PBEsol ΔSCF on r²SCAN+rVV10 geometries gives a C atom (in C2H7Si; bonded to 3 H and Si; one of 2 alike) of the adsorbed product of the step O-SiMe2(NMe2)* → O-SiHMe2* + MeN=CH2 (earlier: SiMe2(NMe2)2 binds at O-H and loses NMe2 as HNMe2) on OH-terminated α-cristobalite SiO2(101) bearing 4.9 single Si–OH groups per square nanometer (coverage 0.61 per nm²) (remark: not checked against measurements; the product may have lower forms) a core-level C 1s binding-energy shift (relative to C bonded to 3 H and Si in gaseous SiMe2(NMe2)2) of 0.29 eV.